Simulation summary

Formula	System	Functional	Remark	Result
a-SiO2/a-InGaZnO4 stack (model 2)	O atom (bonded to 2 Ga at 1.88 to 1.89 Å, 1 Zn at 2.04 Å and 1 In at 2.21 Å; 2.6 Å from the defect's centre; 2.2 Å into the amorphous InGaZnO4 from the interface) at an O vacancy with added F (charge +1; 4.0 Å into the amorphous InGaZnO4 from the interface) in a stack	PBEsol ΔSCF on HSE06 geometries	atoms' shifts narrowly missed their lab check; one small model of the interface; includes a wider rearrangement of the stack; atoms move off their sites	O 1s chemical shift from the average binding energy in the bulk-like region of the amorphous InGaZnO4 in the absence of the defect 0.99 eV; initial-state contribution to the O 1s core-level shift relative to the mean line position inside defect-free amorphous InGaZnO4 0.72 eV; O 1s binding energy shift arising from final-state effects, relative to the average line inside the amorphous InGaZnO4 in the absence of the defect 0.27 eV
a 6-atom Rh cluster on bare hexagonal La2O3(0001)	unreacted with the surface	GGA-PBEsol	the same calculation in r2SCAN+rVV10 missed its lab check	flat-lying to heaped or upright conversion energy -1.35 eV
bimolecular gas-phase exchange ScBr3 + SiCl(CH3)3 → ScBr2Cl + SiBr(CH3)3	-	CCSD(T)//ωB97X-D3(BJ)	not checked against measurements	H(products) − H(reactants) at 298 K 4.6 kJ mol⁻¹
initially bare α-Al2O3(1-102) with 4.1 × 10¹⁴ O atoms/cm² each replaced by 2 Cl	reaction O(surface) + 2 HCl(g) → 2 Cl(surface) + H2O(g), 1.22 nm² surface cell	HSE06//r2SCAN+rVV10	not checked against measurements; a rebuilt layer, which a real surface needn't reach	mean reaction energy between zero coverage and this coverage -0.96 eV; coverage-averaged reaction energy, 1.6 nm⁻² → this coverage -0.86 eV
CoCp(CO)2 adsorbed on a free monolayer of h-BN	coverage 0.74 per nm², intact	r2SCAN+rVV10	-	net atoms-in-molecules (Bader) charge on the adsorbate -0.01 e; vacuum level shift upon adsorption -0.30 eV
the aqueous conversion of [Bi(C2O4)(OH)(H2O)3] (pentagonal pyramidal, singlet, ligand bound by 2 carboxyl O) to [Bi(C2O4)(OH)(H2O)] (seesaw, singlet, ligand bound by 2 carboxyl O)	balanced by liquid water; ligand, in any protonation state: oxalate	LC-ωPBE-D3(BJ)/SMD//B3LYP-D4 with no outer waters	not checked against measurements	ΔG⦵ at 25 °C -10.4 kJ mol⁻¹
gas-phase addition Mo((CH3)3CN)2(N(CH3)2)2 + SiH4 → MoH(SiH3NC(CH3)3)((CH3)3CN)(N(CH3)2)2	-	PBE0-D3(BJ)//ωB97X-D3(BJ)	not checked against measurements	H(products) − H(reactants) at 298 K -5.9 kJ mol⁻¹
Si adatom on the Ca/Si-terminated (11-20) surface of R-3m CaSi2	surface atoms repositioned to the most stable arrangement identified in the cell of the ideal termination	RPBE	not checked against measurements; may depend on the cell's size; uses lower magnetic states in which it wasn't relaxed; this form of the face wouldn't be stable in equilibrium	effective formation energy for the stoichiometric composition of the bulk at 300 °C, relative to that bulk 0.01 eV